Simulation summary

Calculations on brittle cleavage on a (100) plane containing an interstitial hydrogen layer in Mo in Im-3m (5.03 H per nm² or 1 per 2 primitive cells of the plane, neutral cell, cut between atomic planes 1.58 Å apart) with r²SCAN (remark: r2SCAN probably overstates the clean faces' magnetism) yield an unrelaxed W_sep at large separation of 6.329 J/m².
Calculations on cleavage through a sheet of Nb on Co sites in the (111) plane of CoSi2 in Fm-3m (fluorite-type structure, 2.05 Nb per nm² or 1 per 4 primitive cells of the plane, neutral cell, cut between atomic planes 1.53 Å apart, with Si outermost on both sides) with r²SCAN yield an unrelaxed E_sep (opening δ = 0.25 Å) of 0.379 J/m², an unrelaxed E_sep (opening δ = 0.45 Å) of 0.935 J/m², an unrelaxed E_sep (opening δ = 0.65 Å) of 1.493 J/m², an unrelaxed E_sep (opening δ = 0.9 Å) of 2.069 J/m², an unrelaxed E_sep (opening δ = 1.4 Å) of 2.758 J/m² and an unrelaxed E_sep (opening δ = 2.2 Å) of 3.123 J/m².
With r²SCAN, we obtain for cleavage on the (100) plane of CdTe in F-43m (cut between atomic planes 1.64 Å apart, with Te outermost on one side and Cd on the other) an unrelaxed E_sep (opening δ = 0.15 Å) of 0.028 J/m², an unrelaxed E_sep (opening δ = 0.3 Å) of 0.105 J/m², an unrelaxed E_sep (opening δ = 0.45 Å) of 0.223 J/m², an unrelaxed E_sep (opening δ = 0.6 Å) of 0.370 J/m², an unrelaxed E_sep (opening δ = 0.8 Å) of 0.598 J/m² and an unrelaxed E_sep (opening δ = 1 Å) of 0.844 J/m².
Calculations on cleavage through a sheet of Fe on Mo sites in the (001) plane of MoSi2 in I4/mmm (C11b structure, 2.44 Fe per nm² or 1 per 4 primitive cells of the plane, neutral cell, cut between atomic planes 1.33 Å apart, with Si outermost on both sides) with r²SCAN yield an unrelaxed E_sep (opening δ = 2.2 Å) of 4.320 J/m² and an unrelaxed W_sep at large separation of 4.667 J/m².
With r²SCAN, we obtain for brittle cleavage parallel to the (111) crystallographic plane of IrAl in Pm-3m (cut between atomic planes 0.86 Å apart, with Al outermost on one side and Ir on the other) (remark: r2SCAN probably overstates the clean faces' magnetism) an unrelaxed E_sep (opening δ = 1.4 Å) of 3.889 J/m², an unrelaxed E_sep (opening δ = 1.9 Å) of 4.750 J/m², an unrelaxed E_sep (opening δ = 2.6 Å) of 5.302 J/m², an unrelaxed E_sep (opening δ = 3.6 Å) of 5.548 J/m² and an unrelaxed W_sep at large separation of 5.635 J/m².
With r²SCAN, we obtain for cleavage through a sheet of Cl on N sites in the (100) plane of TiN in Fm-3m (2.79 Cl per nm² or 1 per 4 primitive cells of the plane, neutral cell, cut between atomic planes 2.12 Å apart, with Ti and N outermost on both sides) an unrelaxed E_sep (opening δ = 0.25 Å) of 0.390 J/m², an unrelaxed E_sep (opening δ = 0.37 Å) of 0.696 J/m², an unrelaxed E_sep (opening δ = 0.45 Å) of 0.904 J/m², an unrelaxed E_sep (opening δ = 0.65 Å) of 1.384 J/m², an unrelaxed E_sep (opening δ = 0.9 Å) of 1.837 J/m² and an unrelaxed E_sep (opening δ = 1.4 Å) of 2.357 J/m².
Calculations on brittle cleavage on a (100) plane containing an interstitial oxygen layer in Cu in Fm-3m (3.92 O per nm² or 1 per 4 primitive cells of the plane, neutral cell, cut between atomic planes 1.79 Å apart) with r²SCAN yield an unrelaxed E_sep (opening δ = 2.2 Å) of 2.229 J/m² and an unrelaxed W_sep at large separation of 2.454 J/m².
Calculations on brittle cleavage parallel to the (100) crystallographic plane of KTaO₃ in Pm-3m (cubic perovskite structure, cut between atomic planes 2.00 Å apart, with K and O outermost on one side and Ta and O on the other) with r²SCAN (remark: may depend on the slab's thickness) yield an unrelaxed W_sep at large separation of 3.964 J/m².
Calculations on brittle cleavage on a (10-10) plane containing an interstitial oxygen layer in GaN in P6₃mc (wurtzite structure, 1.51 O per nm² or 1 per 4 primitive cells of the plane, neutral cell, cut between atomic planes 1.84 Å apart, with Ga and N outermost on both sides) with r²SCAN yield an unrelaxed W_sep at large separation of 4.407 J/m².
With r²SCAN, we obtain for cleavage on the (01-12) plane of Sc in P63/mmc (cut between atomic planes 1.29 Å apart) (remark: a lower, probably false magnetic state was set aside) an unrelaxed E_sep (opening δ = 0.15 Å) of 0.035 J/m², an unrelaxed E_sep (opening δ = 0.3 Å) of 0.125 J/m², an unrelaxed E_sep (opening δ = 0.45 Å) of 0.250 J/m², an unrelaxed E_sep (opening δ = 0.6 Å) of 0.398 J/m², an unrelaxed E_sep (opening δ = 0.8 Å) of 0.614 J/m² and an unrelaxed E_sep (opening δ = 1.01 Å) of 0.855 J/m².
With r²SCAN, we obtain for brittle cleavage parallel to the (001) crystallographic plane of Bi₂O₂Se in I4/mmm (anti-ThCr2Si2-type structure, cut between atomic planes 1.81 Å apart, with Se outermost on one side and Bi on the other) an unrelaxed E_sep (opening δ = 1.05 Å) of 1.152 J/m², an unrelaxed E_sep (opening δ = 1.4 Å) of 1.658 J/m², an unrelaxed E_sep (opening δ = 1.9 Å) of 2.244 J/m², an unrelaxed E_sep (opening δ = 2.6 Å) of 2.643 J/m² and an unrelaxed E_sep (opening δ = 3.6 Å) of 2.866 J/m².